DFT results

HfVTc [Imma, #74], (211) face / r2SCAN meta-GGA / specific surface energy 2.9 J m-2
Ce5Zr3O16 [C222], (100) surface / r2SCAN+rVV10 / specific surface energy 1.9 J m-2
PuTe3 [Cmcm], (010) surface / r2SCAN+rVV10 / specific surface energy 0.2 J m-2
Cs₂RuO₄ [Pnma, #62], (102) face / r2SCAN meta-GGA / specific surface energy 0.2 J m-2
Ca₂GaSbO₆ [R-3, #148], (10-14) face / r2SCAN meta-GGA / specific surface energy 1.4 J m-2
Mg₅Se₄S [Cmc2₁, #36], (150) face / r2SCAN meta-GGA / specific surface energy 0.5 J m-2
WAl₅ [P6₃22, #182], (10-10) face / r2SCAN meta-GGA / specific surface energy 1.7 J m-2
Ca3SiO4Cl2 [P21/c], (100) surface / r2SCAN meta-GGA / specific surface energy 0.6 J m-2
Sr2PdAl2 [C2/c], (100) surface / r2SCAN meta-GGA / specific surface energy 0.8 J m-2
Hf₅Pb₃B [P6₃/mcm, #193], (10-10) face / r2SCAN meta-GGA / specific surface energy 1.2 J m-2
Co₂HfGa [Fm-3m, #225], (110) face / r2SCAN meta-GGA / specific surface energy 2.2 J m-2
MnFeSi₂ [P2₁, #4], (001) face / r2SCAN meta-GGA / specific surface energy 1.9 J m-2